[r2SCAN] trigonal Ba2NiOsO6 [P-3m1]: calculated band gap on the k-point mesh, which may exceed the true gap (0 if below 0.1 eV) = 0.00 eV